Calculated properties

formula; space group; system; functional; result
Y₁₂Cu₅Sb; Immm; -; DFT-PBEsol; bulk modulus 59 GPa
CdIn₂GeN₄; I-42m; -; r2SCAN+rVV10; "shear modulus 62 GPa; Young's modulus 165 GPa"
YSc₃O₆; P2₁/m; -; G0W0 from r2SCAN, before the exciton; calculated band gap by G0W0, before the exciton 4.91 eV
ReAlGe; I4mm; -; DFT-r2SCAN; magnetic moment 0.00 μB/atom
monoclinic As₂Se₃; P2₁/c; Pᵢ; the study of a defect in DD-RSH-CAM (with r2SCAN+rVV10's lattice and size correction); "defect's donor level by DD-RSH-CAM, below the conduction-band bottom 1.30 eV; defect's acceptor level by DD-RSH-CAM, above the valence-band top 0.95 eV; defect's deepest level by DD-RSH-CAM, from the nearer band edge 0.95 eV"
Ca2HgZnTe4; I-42m; -; DFT-r2SCAN; volume 37.8 Å³/atom
CaSiN₂; Pbca; -; DFT-HSE06; formation energy -1.29 eV/atom
L21 YAg₂In; -; (311) facet; DFT-r2SCAN; surface energy 1.17 J/m2